Calculated properties

1. CaHfSe3 (P63/mmc): r2SCAN+rVV10 ⟨q_Bader⟩(Ca) 1.64 e, ⟨q_Bader⟩(Hf) 2.01 e, ⟨q_Bader⟩(Se) -1.21 e
2. YAg7Al5 (Imm2): r²SCAN ⟨q_Bader⟩(Y) 1.71 e, ⟨q_Bader⟩(Ag) -0.83 e, ⟨q_Bader⟩(Al) 0.81 e